Task: estimate the ωB97X-D3(BJ) result for the ligand redistribution GeCl3CH2CH3(g) + Zn(C2H5)2(g) → GeCl2(CH2CH3)2(g) + Zn(C2H5)Cl(g).
Answer: first reactant's reacting Ge–Cl bond length 2.13 Å, Ge–Cl Mayer bond order in the first reactant (reacting bond) 1.07, q(Ge) (Hirshfeld, reactant 1) 0.42 e, bond distance d(Zn–C) (reactant 2, reacting bond) 1.96 Å, MBO of the reacting Zn–C bond in reactant 2 0.97 and Hirshfeld atomic charge q(Zn) in the second reactant 0.48 e